the zinc-blende CdO(110) surface (slab thickness = 3.6 Å) was studied in r2SCAN (remark: doubtful: it includes the strain energy of another functional's geometry), where its E_surf equals 0.86 J/m2. In experiments on CdO (Fm-3m), the mean surface energy is 0.5 J/m² (rough surface enthalpy from heat of dissolution of powder, heat of solution calorimetry).
The (001) surface of Sr2AuC in Cmcm (7.5 Å film) was studied in PBE, where its E_surf equals 0.64 J/m2.
Within PBEsol, the (11-20) surface of Hg2Zn3S4Se in R3m (5.9 Å film) is found to have an E_surf of 0.34 J/m2.
the rock-salt ZnO(001) surface in Fm-3m (slab thickness = 14.9 Å) was studied in rigid-ion Morse (force field), where its E_surf equals 1.01 J/m2.
Within MACE-MPA-0 (machine-learned potential), the MnP-type RhGe(100) surface (slab thickness = 11.3 Å) is found to have an E_surf of 1.64 J/m2.
Within PET-OMAD-S (machine-learned potential), the (100) surface of LaRhGe3 in I4mm (6.7 Å film) is found to have an E_surf of 0.96 J/m2.
The (11-20) surface of Ga2CO in R3m (4.9 Å film) was studied in PBEsol, where its E_surf equals 1.39 J/m2.
Within PBE, the Pd₂Pt₃(10-11) surface in R-3m (slab thickness = 7.1 Å) (remark: doubtful: it includes the strain energy of another functional's geometry) is found to have an E_surf of 1.74 J/m2.